Simulation summary

formula, system, method, remark, result
4H-SiC, "Ti_Si–Sc_Si complex, 4H polytype, charge 0, spin 1/2, on the quasi-cubic site of Si and the quasi-cubic site of Si, about C1 symmetry, nucleus: Sc with 4 C at 2.08 to 2.17 Å, part of the defect, 2.17 Å from the atom with the most spin", r2SCAN on HSE06 geometries, not checked against measurements, e²qQ/h of ⁴⁵Sc -14.9 MHz
2H-AlN, "V_N–Sc_Al complex, charge -1, spin 1, about Cs symmetry, nucleus: Sc with 3 N at 2.11 to 2.16 Å, part of the defect and with the most spin", PBEsol on HSE06 geometries, not checked against measurements, e²qQ/h of ⁴⁵Sc 11.6 MHz
hafnon (HfSiO4), "Sc_Hf, charge +1, spin 1, about C1 symmetry, nucleus: Sc with 8 O at 2.05 to 2.77 Å, part of the defect, 2.29 Å from the atom with the most spin", HSE06, "not checked against measurements; a lower, rearranged state exists", e²qQ/h of ⁴⁵Sc -17.5 MHz; η_Q 0.48